Calculated properties

compound	system	method	remark	log10 k at 100 °C (high-pressure limit, k in cm³ molecule⁻¹ s⁻¹)	log10 k at 200 °C (high-pressure limit, k in cm³ molecule⁻¹ s⁻¹)	log10 k at 300 °C (high-pressure limit, k in cm³ molecule⁻¹ s⁻¹)	log10 k at 400 °C (high-pressure limit, k in cm³ molecule⁻¹ s⁻¹)
gas-phase protolysis Ir(acac)(CO)2 + CH3OH → Ir(CH3O)(CO)2 + Hacac	Hacac: acetylacetone (enol), acac: acetylacetonate	transition-state theory with Eckart tunneling on ωB97M-V//ωB97X-D3(BJ)	this method missed its lab check on rates; in ωB97M-V at 300 °C it's limited by the products' separation, so only an upper bound	-28.3	-23.9	-21.2	-19.8